Computed values

BaCaGaSbO6 (space group R3) by HSE06 => calculated E_gap 3.19 eV